Simulation summary

According to PBEsol+U, Sr2ZrMnO6 (Fm-3m) (remark: not the ground state) has a cell volume per atom of 12.3 Å3/atom.
At the EAM (force field) level, CoPtAl5 (Cm, No. 8) shows a cell volume per atom of 15.1 Å3/atom.
At the SCAN+rVV10 level, pyrite-type zinc diselenide shows a cell volume per atom of 20.6 Å3/atom.
According to PET-OMat-S (machine-learned potential), YAuAgMg (F-43m, No. 216) has a cell volume per atom of 21.1 Å3/atom.